When Bi (0001)/1L-InSe is calculated with r2SCAN+rVV10 with HSE06 band edges (remark: this method failed a lab check: a barrier's change between two contacts, against spectra), the electron barrier is 0.231 eV and the hole barrier is 2.18 eV.
We ran r2SCAN+rVV10 with HSE06 band edges on Im-3m W(110) on R-3c LaAlO3(10-14) (remark: this method failed a lab check: a barrier's change between two metals on one substrate) and found that its electron barrier is 1.29 eV and its hole barrier is 3.95 eV.
We ran r2SCAN+rVV10 with HSE06 band edges on RuO2 (110)/1L-ZrNCl (remark: this method failed a lab check: a barrier's change between two contacts, against spectra) and found that its electron barrier is 0.873 eV and its hole barrier is 2.01 eV.
When cubic Au (111) on a cubic ZnRh2O4 (111) substrate is calculated with r2SCAN+rVV10 with HSE06 band edges (remark: this method failed a lab check: a barrier's change between two metals on one substrate), the electron barrier is 1.78 eV and the hole barrier is 1.15 eV.
When Fm-3m Co2FeAl(100) on Pnma CaSnO3(010), fit 2 is calculated with r2SCAN+rVV10 with HSE06 band edges (remark: this method failed a lab check: a barrier's change between two metals on one substrate), the electron barrier is 1.04 eV and the hole barrier is 3.17 eV.
We ran r2SCAN+rVV10 with HSE06 band edges on Cmce Ga(001) on F-43m ZnS(110) (remark: this method failed a lab check: a barrier's change between two metals on one substrate) and found that its electron barrier is 1.46 eV and its hole barrier is 1.95 eV.
We ran r2SCAN+rVV10 with HSE06 band edges on cubic NiSi2 (111) on a cubic C (100) substrate, coincidence cell 4 (remark: this method failed a lab check: a barrier's change between two metals on one substrate) and found that its electron barrier is 4.27 eV and its hole barrier is 1.03 eV.
When Bi (0001)/1L-MoTe2 is calculated with r2SCAN+rVV10 with HSE06 band edges (remark: this method failed a lab check: a barrier's change between two contacts, against spectra), the electron barrier is 0.321 eV and the hole barrier is 1.06 eV.
When cubic Ag (111) on a cubic BAs (111)A substrate, coincidence cell 3 is calculated with r2SCAN+rVV10 with HSE06 band edges (remark: this method failed a lab check: a barrier's change between two metals on one substrate), the electron barrier is 1.26 eV and the hole barrier is 0.494 eV.
We ran r2SCAN+rVV10 with HSE06 band edges on orthorhombic Cu3Sn (021) on a SiC (110) (F-43m) substrate (remark: this method failed a lab check: a barrier's change between two metals on one substrate) and found that its electron barrier is 0.672 eV and its hole barrier is 1.55 eV.
When cubic Fe (110) on a hexagonal BN (0001) substrate is calculated with r2SCAN+rVV10 with HSE06 band edges (remark: this method failed a lab check: a barrier's change between two metals on one substrate), the electron barrier is 2.48 eV and the hole barrier is 3.04 eV.
We ran r2SCAN+rVV10 with HSE06 band edges on Fm-3m Ir(100) on Pnma SrHfO3(010), fit 3 (remark: this method failed a lab check: a barrier's change between two metals on one substrate) and found that its electron barrier is 2.87 eV and its hole barrier is 2.88 eV.